Formula; System; Functional; Shortest interfacial O-Ni bond, adsorbate O to substrate Ni [Å]
adsorbed acetic acid on the bare (111) surface of nickel; molecular adsorption, coverage 1.20 nm⁻²; vdW-DF2; 2.10